CrO3 (Ama2), +3% uniaxial strain along [100], other dimensions held / r²SCAN+D3(BJ) (remark: doubtful) / electron effective mass m*: 4.63 m_e
La₂AlInGeSi (Imm2) / DFT (PBEsol) / density of states within about 0.2 eV of the Fermi energy: 0.274 states/eV per atom
hcp copper / DFT (PBE) / density of states within about 0.2 eV of the Fermi energy: 0.329 states/eV per atom / average Fermi velocity: 9.742 10⁵ m/s
Li2InGaO4 (P2/m) / DFT (PBE) (remark: doubtful) / directional harmonic mean hole mass ⟨1/m_h*⟩⁻¹: 1.305 m_e